Simulation summary

According to TPSS, marcasite-type RuP<sub>2</sub> (Pnnm) (under uniaxial strain of +3% in the [100] direction) has a mean electron effective mass of 0.60 electron masses.